{"formula": "fluorinated β-Ga₂O₃(010) with 11.6×10¹⁴ F/cm²", "case": "ligand transfer F* + Hhfac → hfac* + HF, which hands hfac to a top Ga atom (originally bonded to 3 F and 2 O), cell area 1.37 nm²", "xc": "rev-vdW-DF2//r2SCAN+rVV10", "remark": "r2SCAN+rVV10 missed its lab check on barriers; a lower path may exist; a more strongly bound state lies off this path; the surface is metastable, as it has a lower form", "overall barrier including desorption (largest rise from any state to a later one) [eV]": 0.84}
{"formula": "GaF₃(01-12) at its fivefold site", "case": "ligand transfer F* + BBr3 → Br* + BFBr2, which hands Br to a top Ga atom (originally bonded to 5 F), cell area 2.01 nm²", "xc": "rev-vdW-DF2//r2SCAN+rVV10", "remark": "r2SCAN+rVV10 missed its lab check on barriers; a lower path may exist; a more strongly bound state lies off this path; the saddle may be that of another motion", "overall barrier including desorption (largest rise from any state to a later one) [eV]": 0.14}
{"formula": "diffusion of N toward the bulk at the stepped Ir(211) surface", "case": "most weakly bound atom of a 5.5 atoms/nm² N adlayer (4 per cell), the rest remaining adsorbed, from its most stable subsurface site within 2.15 Å of the surface to its most stable site at a depth of 2.15–4.3 Å", "xc": "RPBE on rescaled rev-vdW-DF2 geometries", "remark": "not checked against measurements", "overall barrier height excluding zero-point energy [eV]": 2.42}
{"formula": "inward hopping of F at the Si termination of ZrSi₂(021)", "case": "axes c < a < b, 9.8×10¹⁴ F atoms/cm² adlayer (6 per cell), weakest-bound atom, others on the surface, most stable surface site → most stable site ≤ 2.58 Å deep", "xc": "r2SCAN+rVV10 on rescaled rev-vdW-DF2 geometries", "remark": "not checked against measurements; a whole plane shifted sideways, so it may depend on the slab's size; the saddle leads to a state with another adatom moved", "overall barrier height excluding zero-point energy [eV]": 4.25}
{"formula": "fluorinated monoclinic ZrO2(-111), with 18.0 F per nm²", "case": "ligand transfer F* + In(CH3)3 → CH3* + InF(CH3)2, which hands CH3 to a top Zr atom (originally bonded to 5 F and 3 O), 1.33 nm² cell", "xc": "rev-vdW-DF2//r2SCAN+rVV10", "remark": "r2SCAN+rVV10 missed its lab check on barriers; a lower path may exist; a more strongly bound state lies off this path; the starting site has a lower form; the surface is metastable, as it has a lower form", "overall barrier including desorption (largest rise from any state to a later one) [eV]": 1.41}
{"formula": "amorphous SiO2 with 4.1 OH per nm²", "case": "etch step (*O)SiF3 + HF(g) + MeOH(g) → *OH + CH3OH(g) + SiF4(g) (HF breaking the last Si-O back bond, with MeOH as the proton's relay; once the site has reacted with 2 HF), at the Si that starts bonded to F at 1.56, F at 1.57, F at 1.57 and O at 1.60 Å, whose 1.60 Å bond breaks, 1.45 nm² cell", "xc": "r2SCAN+rVV10", "remark": "this method missed its lab check on barriers; a better way to the gas may need less; a higher saddle may lie on the way; a lower path may exist; one patch of a glass that a learned potential made; one site of one small amorphous model; the saddle covers only a later part of the step; the surface is metastable, as it has a lower form", "overall energy barrier (largest increase from any state to a subsequent one, including desorption) [eV]": 1.57}
{"formula": "inward diffusion of N at the Co/Si-terminated CoSi(100) surface", "case": "1.3 N atoms/nm², from its most stable site on the surface to that up to 2.15 Å deep", "xc": "BEEF-vdW on rescaled rev-vdW-DF2 geometries", "remark": "not checked against measurements", "overall barrier height excluding zero-point energy [eV]": 2.30}
{"formula": "hydroxylated rutile SnO₂(110) with 4.7 terminal OH and 4.7 μ-OH per nm²", "case": "reaction O-SnMe(NMe2)2* + H2O → O-SnMe(NMe2)(OH)* + HNMe2 (co-reactant's ligand exchange; following O-H* + SnMe(NMe2)3 → O-SnMe(NMe2)2* + HNMe2; the grafted Sn is bonded to one O and one OH of the surface), surface supercell of 1.29 nm²", "xc": "HSE06-D3(BJ)//r2SCAN+rVV10", "remark": "r2SCAN+rVV10 missed its lab check on barriers; a barrierless path may exist; a lower path may exist; a structure isn't fully relaxed; charge probably enters the slab's conduction band, so it's sensitive to the k-mesh and method; no saddle was found; sensitive to the slab's thickness", "overall energy barrier including desorption (largest rise from any state to a later one) [eV]": 0.93}
{"formula": "O diffusion from a deeper to a shallower site at Al/Ru-terminated RuAl(110)", "case": "O coverage 10.5 atoms/nm² (8 per cell), most weakly bound atom moving from its most stable subsurface site (depth ≤ 2.15 Å) to its most stable surface site, the rest staying adsorbed", "xc": "RPBE on rescaled rev-vdW-DF2 geometries", "remark": "not checked against measurements; the saddle leads to a state with another adatom moved", "overall barrier height excluding zero-point energy [eV]": 0.34}
{"formula": "HfF₄(-111) facet", "case": "ligand transfer F* + Hhfac → hfac* + HF, which hands hfac to a top Hf atom (originally bonded to 6 F), cell area 1.78 nm²", "xc": "ωB97M-V//r2SCAN+rVV10", "remark": "r2SCAN+rVV10 missed its lab check on barriers; a more strongly bound state lies off this path", "overall barrier including desorption (largest rise from any state to a later one) [eV]": 0.79}
{"formula": "inward diffusion of C at the Ni/Si-terminated NiSi(010) surface", "case": "axes b < a < c, 1.7 C atoms/nm², from its most stable site on the surface to that up to 2.15 Å deep", "xc": "rev-vdW-DF2", "remark": "not checked against measurements; the saddle leads to a state with a displaced host atom", "overall barrier height excluding zero-point energy [eV]": 1.33, "ZPE correction to Ea [eV]": -0.04, "prefactor of the rate constant at 300 °C [s⁻¹]": 8.7e+12}
{"formula": "LiF(100) facet", "case": "ligand transfer F* + Ga(NMe2)3 → NMe2* + GaF(NMe2)2, which hands NMe2 to a top Li atom (originally bonded to 5 F), cell area 1.18 nm²", "xc": "ωB97M-V//r2SCAN+rVV10", "remark": "r2SCAN+rVV10 missed its lab check on barriers; a higher saddle may lie on the way; a lower path may exist; no saddle was found; the product has a lower form", "overall barrier including desorption (largest rise from any state to a later one) [eV]": 4.26}
{"formula": "inward diffusion of B at the Ru(10-11) surface", "case": "1.5 B atoms/nm², from its most stable site up to 2.15 Å deep to that 2.15 to 4.3 Å deep", "xc": "RPBE on rescaled rev-vdW-DF2 geometries", "remark": "not checked against measurements; a host atom moved far off its site", "overall barrier height excluding zero-point energy [eV]": 2.16}
{"formula": "amorphous Ta₂O₅ with an areal OH density of 4.7 groups/nm²", "case": "reaction O-H* + O-Hf(NMe2)3* → (O)2Hf(NMe2)2* + HNMe2 (later ligand exchange; following O-H* + Hf(NMe2)4 → O-Hf(NMe2)3* + HNMe2; the grafted Hf is bonded to one O and one OH of the surface), surface supercell of 1.27 nm²", "xc": "r2SCAN+rVV10", "remark": "this method missed its lab check on barriers; one patch of a glass that a learned potential made; the path ends above the lowest product, and the step's own rise may be far lower; the starting surface has a lower form", "overall energy barrier including desorption (largest rise from any state to a later one) [eV]": 1.82}
{"formula": "Re(0001) with 3.8×10¹⁴ O/cm² on its terrace", "case": "etch step *ReO2 + *O → ReO3(g) (the Re is an adatom, and takes O from the terrace), cell area 1.05 nm²", "xc": "rev-vdW-DF2//r2SCAN+rVV10", "remark": "not checked against measurements; a higher saddle may lie on the way; the open-shell product is less sure", "overall barrier including desorption (largest rise from any state to a later one) [eV]": 4.91}
{"formula": "inward diffusion of B at the Si-terminated PtSi(011) surface", "case": "axes b < a < c, 1.3 B atoms/nm², from its most stable site on the surface to that up to 2.37 Å deep", "xc": "r2SCAN+rVV10 on rescaled rev-vdW-DF2 geometries", "remark": "not checked against measurements; metastable, as a structure with a displaced host atom lies lower; a lower route may have been missed; a lower minimum on the outer side makes the barrier from there higher; the saddle leads to a state with a displaced host atom", "overall barrier height excluding zero-point energy [eV]": 1.52}